Calculated properties

HSEsol run on CoSnCl6 (R-3) finished: calculated energy gap = 3.39 eV
DFT-HSE06 run on BaSrLaRuO6 (R3), [11-20] axis strained uniaxially by +1.5% (remark: not the ground state) finished: calculated energy gap = 2.28 eV